Computed values

Task: estimate the HSE06 hybrid DFT result for a Cu-for-Pd substitution (Cu_{Pd}) in Pd3In (space group Pm-3m) (1 in 24).
Answer: substitution energy E_sub -0.01 eV

Task: estimate the r²SCAN+SOC result for a Mo-for-Nb substitution (Mo_{Nb}) in NbCuIn2 (space group P4/mmm) (1 in 8).
Answer: substitution energy E_sub 1.13 eV

Task: estimate the optB88-vdW result for a P-for-B substitution (P_{B}) in CrB4 (space group Immm) (1 in 24) (remark: doubtful: it includes the strain energy of another functional's geometry).
Answer: substitution energy E_sub 1.77 eV

Q: What does r²SCAN+D3(BJ) give for Sb substituting for Sn (8-fold site) in Sr5Sn3 (space group Fmmm) (1 in 12)?
A: The substitution energy E_sub is -1.15 eV.

Q: What does HSE06 hybrid DFT give for a Zn-for-In substitution (Zn_{In}) in AgInTe2 (space group Pna2_1) (1 in 8) (remark: doubtful: it includes the strain energy of another functional's geometry)?
A: The substitution energy E_sub is 0.73 eV.

Q: What does GGA-PBEsol give for an O-for-N substitution (O_{N}) (next to 1 Ge and 3 Si) in ZrGe2Si3N8 (space group Imm2) (1 in 16)?
A: The substitution energy E_sub is -1.08 eV.

Task: estimate the r²SCAN+SOC result for an Au-for-Zn substitution (Au_{Zn}) in CaZn2Ga3 (space group P6/mmm) (1 in 12).
Answer: substitution energy E_sub -0.69 eV

Task: estimate the SevenNet-0+D3(BJ) (machine-learned potential) result for a Ti-for-Sc substitution (Ti_{Sc}) (site 2 of 2) in Sc2BiSbTe6 (space group P1) (1 in 6).
Answer: substitution energy E_sub 1.39 eV

Q: What does HSE06 hybrid DFT give for a Cu-for-Pt substitution (Cu_{Pt}) in L12 Pt3In (1 in 24)?
A: The substitution energy E_sub is 0.04 eV.

Q: What does GGA-PBEsol give for In substituting for Hg in MgHg2SSe2 (space group Cmc21) (1 in 12) (remark: doubtful: it relaxed to a cell whose proportions differ from the given one's by over 8%)?
A: The substitution energy E_sub is -0.23 eV.

Q: What does BLYP give for a Si-for-Ga substitution (Si_{Ga}) (5-fold site) in Sr2MgGa3Al4 (space group C222) (1 in 9) (remark: doubtful: it includes the strain energy of another functional's geometry)?
A: The substitution energy E_sub is 0.43 eV.

Q: What does r²SCAN+D3(BJ) give for an As-for-S substitution (As_{S}) (next to 1 Hf and 2 Zr) in ordered Hf0.25Zr0.75SSe (space group P3) (1 in 12)?
A: The substitution energy E_sub is 2.85 eV.

Task: estimate the GGA-PBEsol result for a Si-for-Ge substitution (Si_{Ge}) (next to 2 Ge, 5 Hf and 4 Mo) in Hf5Mo5Ge6 (space group P321) (1 in 12).
Answer: substitution energy E_sub -0.42 eV

Q: What does SevenNet-l3i5 (machine-learned potential) give for a Ni-for-Ge substitution (Ni_{Ge}) in Cu2ZnGeTe4 (space group I-42m) (1 in 4)?
A: The substitution energy E_sub is 0.75 eV.

Q: What does MS-PBEl give for Se substituting for Si in chalcopyrite MgSiAs2 (space group I-42d) (1 in 8)?
A: The substitution energy E_sub is 2.08 eV.

Task: estimate the r²SCAN+D3(BJ)-ATM result for Te substituting for Sn in Sr2SnO4 (space group Cmce) (1 in 4) (remark: doubtful: it includes the strain energy of another functional's geometry).
Answer: substitution energy E_sub 3.68 eV

Q: What does HSE06 hybrid DFT give for Pb substituting for Sc (site 2 of 3) in YSc5N6 (space group P4/mmm) (1 in 20) (remark: doubtful: it includes the strain energy of another functional's geometry)?
A: The substitution energy E_sub is 7.70 eV.

Task: estimate the HSE06 hybrid DFT result for Ir substituting for Ru in Sc4RuPd3 (space group P4/mmm) (1 in 4).
Answer: substitution energy E_sub -0.87 eV

Q: What does r²SCAN-L give for a P-for-Se substitution (P_{Se}) (site 3 of 3) in Sb2Se3 (space group P2_1/m) (1 in 24) (remark: doubtful: it includes the strain energy of another functional's geometry)?
A: The substitution energy E_sub is 1.00 eV.

Q: What does GGA-PBEsol give for a Ge-for-Co substitution (Ge_{Co}) in Co2AlSi2 (space group P-3m1) (1 in 12)?
A: The substitution energy E_sub is 3.22 eV.

Task: estimate the PET-OMat-S (machine-learned potential) result for a Ga-for-Ta substitution (Ga_{Ta}) in 1T-TaS2 (1 in 9) (remark: doubtful: it includes the strain energy of another functional's geometry).
Answer: substitution energy E_sub 2.05 eV

Task: estimate the r2SCAN meta-GGA result for a Hf-for-Ba substitution (Hf_{Ba}) (site 1 of 2) in BaTiO3 (space group C222_1) (1 in 6).
Answer: substitution energy E_sub 2.35 eV

Q: What does WC give for a La-for-Sr substitution (La_{Sr}) in Sr2MgAg (space group Fm-3m) (1 in 16) (remark: doubtful: it includes the strain energy of another functional's geometry)?
A: The substitution energy E_sub is -0.06 eV.

Task: estimate the PBEsol+D3 result for a Bi-for-Se substitution (Bi_{Se}) in ordered HgS0.5Se0.5 (space group I-42d) (1 in 10) (remark: doubtful: it includes the strain energy of another functional's geometry).
Answer: substitution energy E_sub 1.70 eV